We ran DD-PBE0 on HSE06 geometries on Ni on B's site in BN (space group F-43m) (charge +1, spin 1, about Cs symmetry, nucleus: N with 3 B at 1.53 to 1.55 Å and 1 Ni at 1.77 Å, 1.77 Å from the atom with the most spin) and found that its isotropic hyperfine parameter A_iso of ¹⁴N is 9.04 MHz, its ¹⁴N anisotropic hyperfine constant b (A∥ = a + 2b) is 7.26 MHz, its C_Q(¹⁴N) is 0.42 MHz and its spin density integrated over the atom's Voronoi cell is 0.253 electrons.

We ran r²SCAN on HSE06 geometries on a vacancy–Ga defect pair (V_Al–Ga_Al) in w-AlN (charge 0, spin 3/2, about Cs symmetry, nucleus: N with 2 Al at 1.86 Å and 1 Ga at 1.92 Å, 3.44 Å from the atom with the most spin) (remark: in a test radical the isotropic part was over 25% off the all-electron value) and found that its isotropic hyperfine parameter A_iso of ¹⁴N is 17.7 MHz and its ¹⁴N anisotropic hyperfine constant b (A∥ = a + 2b) is 10.6 MHz.

When a Sc–Mn defect pair (Sc_Ga–Mn_Ga) in wurtzite GaN (space group P63mc, hexagonal) (charge +1, spin 3/2, about Cs symmetry, nucleus: N with 1 Mn at 1.96 Å and 3 Ga at 1.97 to 1.98 Å, 1.96 Å from the atom with the most spin) is calculated with r²SCAN on HSE06 geometries (remark: in a test radical the isotropic part was over 25% off the all-electron value), the isotropic hyperfine parameter A_iso of ¹⁴N is 8.91 MHz and the ¹⁴N anisotropic hyperfine constant b (A∥ = a + 2b) is 1.76 MHz.

We ran r²SCAN on HSE06 geometries on C on N's site next to Si on N's site in beta-Si3N4 (space group P63/m) (charge +1, spin 1/2, on the N site with 3 Si at a mean 1.73 Å and the N site with 3 Si at a mean 1.73 Å, about C1 symmetry, nucleus: N with 3 Si at 1.69 to 1.75 Å, 3.04 Å from the atom with the most spin) (remark: this charge is never the stable one; in a test radical the isotropic part was over 25% off the all-electron value) and found that its isotropic hyperfine parameter A_iso of ¹⁴N is 20.4 MHz and its ¹⁴N anisotropic hyperfine constant b (A∥ = a + 2b) is 5.07 MHz.